Zr(CH3CH(CH2)CH3)F3 adsorbed on Al-terminated D023-ZrAl3(110) by rev-vdW-DF2 => minimum bond length from adsorbed-species zirconium to surface aluminum 2.91 Å, minimum Zr-Zr bond length between adsorbate and surface 2.92 Å, minimum bond length from adsorbed-species carbon to surface aluminum 2.28 Å, minimum bond length from adsorbed-species fluorine to surface aluminum 1.89 Å, d(Zr–C) in the adsorbate 2.36 Å, largest C-C bond length inside the adsorbate 1.54 Å